DFT results

formula & space group & system & theory & remark & result \\
\hline
Rb$_2$ThSnS$_4$ & P2/m & neutral missing sulfur atom (next to 2 Sn and 1 Th), 32-atom supercell, elemental reference states & MACE-MPA-0 (machine-learned potential) & - & defect formation energy 3.20 eV \\
(111)-oriented Rb$_2$ReI$_6$ surface & Fm$\bar{3}$m & slab thickness = 6.5 Å & DFT-LDA & not the ground state & electron affinity 4.81 eV \\
(110)-oriented Sc$_3$Ru$_2$Al surface & P4/mmm & slab thickness = 4.6 Å & r²SCAN+SOC & doubtful & density of states within about 0.2 eV of the Fermi level 0.554 states/eV per atom \\
Ba2TiRuO6 & I4/mmm & neutral Ba vacancy, 30-atom cell & PBEsol+DMFT & - & largest lasting moment of a d shell in the paramagnet 2.332 μB; largest instantaneous moment of a d shell 2.657 μB \\
(010)-oriented CsRbTlBi surface & Imm2 & slab thickness = 15.7 Å & DFT-LDA & doubtful: it includes the strain energy of another functional's geometry & surface energy 0.28 J/m² \\
MgGaAlSe$_3$Te & P1 & - & SCAN+rVV10 & doubtful: the cell isn't fully relaxed & hole mass (harmonic mean over directions) 0.949 m_e \\
WMoS$_2$Se$_2$ & C2/m & - & vdW-DF3-opt2 & doubtful & mean electron mass 0.65 electron masses \\
Ca$_3$MgO$_4$ & P4/mmm & neutral missing oxygen atom (next to 2 Ca and 4 Mg), 32-atom supercell, elemental reference states & DFT-LDA & doubtful: it includes the strain energy of another functional's geometry & defect formation energy 6.70 eV \\
Cu3Au-type TiIr$_3$ & - & lutetium on the titanium site, 1-in-8 replacement & PET-OMat-S (machine-learned potential) & - & substitution energy 0.81 eV \\
TaRh$_2$ & I4$_1$/amd & - & r²SCAN+SOC & - & volume 14.9 Å³ per atom \\
CuC$_4$NH$_3$I & P$\bar{1}$ & free-standing 2D crystal, 1 monolayer & MACE-MPA-0+D3(BJ) (machine-learned potential) & - & cleavage energy 0.24 J/m² \\
HfZr$_2$TiN$_2$ & Amm2 & - & GGA-PBEsol & - & energy of formation -1.40 eV per atom \\